DFT results

We ran DFT (r2SCAN) on P substituting for S in Na2HSI (P21/m) (1 in 8) (remark: doubtful: differences from other cells or methods may come from unequal k-meshes, smearings or other settings) and found that its largest spin moment on one atom is 0.112 μB.
We ran vdW-DF2 on a (100)-oriented CSi₂Sn surface (Fmm2) (9.2 Å thick) and found that its ionization energy is 5.1 eV.
When VSnS2Se2 (P2/m) is calculated with MS0 (remark: doubtful: it includes the strain energy of another functional's geometry), the formation energy is -0.5 eV per atom.
When a (100)-oriented MoRh₂ surface (Pnma) (9.4 Å thick) is calculated with DFT (LDA), the work function is 4.8 eV.